Calculated properties

compound  space group  case  method  volume [Å3/atom]
CuMn3O2F6  P21/c  -  PBE+U  12.1
Y2ZrO5  C2/c, no. 15  +0.75% biaxial strain in the (001) plane  PBEsol  14.1